At the r²SCAN level, the Mg_In defect in tetragonal Sc3Zn2In [P4/mmm, tetragonal] (11.1% Mg-doped) shows a density of states within about 0.4 eV of the Fermi energy of 0.661 states/eV per atom. At the r2SCAN+SOC level, the Pd_Ca[0] defect in tetragonal Ca2RhPdN [P4/mmm, tetragonal] (40-atom simulation cell, with respect to the elemental phases) (remark: doubtful: it includes the strain energy of another functional's geometry) shows a defect formation energy of 2.41 eV. According to BEEF-vdW, yuanjiangite (AuSn) has a density of states within about 0.4 eV of the Fermi energy of 0.332 states/eV per atom. According to optB88-vdW, the Si_N defect (site 7 of 8) in trigonal GaAlN2 [P3m1, trigonal] (4.17% Si-doped) (remark: doubtful: the moment doesn't fit the electron count, so bands are partly filled on this k-mesh) has a net μ_spin per cell of 0.750 μB and a largest on-site spin moment of 0.235 μB. According to r2SCAN+D3(BJ)-ATM, the (110) face of monoclinic TiNb4 [C2/m, monoclinic] (13.0-Å-thick slab) has a work function Φ of 4.01 eV. According to r²SCAN, Sn substituting for Al (site 2 of 2) in In3AlN4 [P3m1] (25% Sn) (remark: doubtful) has a net μ_spin per cell of 0.115 μB and a largest on-site spin moment of 0.024 μB. At the GGA-PBEsol level, the Ti_Sc defect (next to 6 S) in cubic Sc4SeS3 [Pm-3m, cubic] (1/16 substitution) (remark: doubtful) shows a substitutional energy of 1.48 eV. At the GGA-PBEsol level, orthorhombic TaNbMo2Co10Al2 [Imm2, orthorhombic] shows a formation energy of -0.19 eV per atom. At the MS-B86bl level, the (101) face of tetragonal Pd4Si [P4/nbm, tetragonal] (9.1-Å-thick slab) (remark: doubtful: it includes the strain energy of another functional's geometry) shows a specific surface energy of 1.50 J/m^2. At the HSE12 level, the (001) face of iron metagermanate clinopyroxene (5.0-Å-thick slab) shows a largest on-site spin moment of 3.503 μB. At the HSE level, tetragonal Ta2RuPdSn2 [I-42d, tetragonal] shows a C44 of 82.54 GPa, a ν_VRH of 0.313, a longitudinal wave speed cL in a polycrystal of 4.923 km s⁻¹, a vt (polycrystal) of 2.568 km s⁻¹ and a θD^el of 317.5 K. At the HSEsol level, a neutral Pd vacancy (site 4 of 5) in ZrPd14Sn [P4/mmm] (32-atom cell) shows a density of states within about 0.4 eV of the Fermi energy of 0.586 states/eV per atom. At the HSE level, a thin (100)-oriented layer of HfPd2Au6 (ca. 12 Å thick, in the ordered crystal's own setting) shows a calculated band gap Eg of 0.00 eV. At the optPBE-vdW level, the (11-20) face of trigonal CaMg2PBi [P3m1, trigonal] (8.9-Å-thick slab) shows an electron affinity of 3.55 eV. At the r²SCAN level, the B_i[0] defect in tetragonal BaRuRhP2 [I-4m2, tetragonal] (25-atom simulation cell, with respect to the elemental phases) shows a defect formation energy of 1.12 eV. According to WC, cubic TiMo2Al [F-43m, cubic] (remark: doubtful: it includes the strain energy of another functional's geometry) has a formation energy of -0.19 eV per atom. According to HSE06+D3(BJ), the V_Se[0] defect (site 5 of 6) in triclinic InGa7Te2Se6 [P1, triclinic] (32-atom simulation cell, with respect to the elemental phases) (remark: doubtful: it includes the strain energy of another functional's geometry) has a defect formation energy of 3.56 eV. At the GGA-PBEsol level, the Mg_Pd defect in B2 PdCu [Pm-3m, cubic] (6.25% Mg-doped) shows a density of states within about 0.4 eV of the Fermi energy of 0.671 states/eV per atom. At the PET-OMat-S (machine-learned potential) level, the La_Ac defect in monoclinic K2AcBiSe4 [P2/m, monoclinic] (1/4 substitution) shows a substitutional energy of -0.10 eV. According to r2SCAN+D3(BJ), the Pb_Hf defect (13-fold site) in tetragonal Hf3Te2 [I4/mmm, tetragonal] (1/15 substitution) has a unit-cell edge length a of 3.715 angstrom, a c-axis length of 18.24 angstrom, an avg. dopant–NN distance (13 neighbors) of 3.345 angstrom and a volumetric strain based on volume per atom of 2.143 %. At the HSE level, Sn substituting for Ge (6-fold site) in Ta10Ge7 [P-31m] (1 in 14) shows a substitutional energy of 2.53 eV. At the HSE level, Cs2AgGaCl6 [Fm-3m] shows a calculated direct band gap of 2.530 eV. At the GGA-PBEsol level, Si2CSn [Ama2] shows a mean atomic volume of 17.1 Å³/atom. At the HSE level, Ga substituting for Ge (8-fold site) in La2ScRh4Ge3 [C222] (1 in 9) shows a density of states within about 0.4 eV of the Fermi energy of 0.447 states/eV per atom. According to vdW-DF-cx, tetragonal HfV2WO10 [P4, tetragonal] has a calculated largest Eg near the Fermi energy of 1.128 eV and a calculated HOMO-LUMO energy gap ΔEHL of 1.128 eV. At the GGA-PBEsol level, a thin (11-20)-oriented layer of Y3C (thickness of about 7 Å, with substitution of the outermost Y by Lu) shows an average nearest-neighbor distance of 2.517 angstrom, a thickness between the outermost atoms of 5.218 angstrom and a shortest interatomic distance between a substituted site and the remainder of the film of 2.224 angstrom. At the GGA-PBEsol level, tetragonal MgRu2Sn2 [P4/mbm, tetragonal] shows a C33 of 247.8 GPa, a C44 of 75.91 GPa, a ν_VRH of 0.338, a longitudinal wave speed cL in a polycrystal of 5.008 km s⁻¹, a vt (polycrystal) of 2.475 km s⁻¹ and a θD^el of 317.9 K. At the LAK level, the Ge_Al defect (site 4 of 4) in trigonal InAl2P3 [P3m1, trigonal] (1/16 substitution) (remark: doubtful: it includes the strain energy of another functional's geometry) shows a substitutional energy of 2.22 eV. At the r²SCAN level, the (010) face of orthorhombic Y4ZnGa3 [Imm2, orthorhombic] (6.4-Å-thick slab) shows an average nearest-neighbor distance of 2.788 angstrom, a vertical distance between the film's topmost and bottommost nuclei of 4.198 angstrom and a minimum interatomic distance of 2.575 angstrom. According to r2SCAN+rVV10, PdNb2Te5Se [Cm] has an average distance from Se to its 3 nearest neighbors of 2.678 angstrom and an average distance from Te to its 3 nearest neighbors of 2.779 angstrom. According to MS-PBEl, the Bi_In defect in indium monotelluride-II (1/16 substitution) (remark: doubtful: it includes the strain energy of another functional's geometry) has a substitutional energy of 0.42 eV. At the optB88-vdW level, the In_Ge defect (site 6 of 9) in trigonal Ge9Si7 [P3m1, trigonal] (1/27 substitution) (remark: doubtful: it includes the strain energy of another functional's geometry) shows a substitutional energy of 1.00 eV.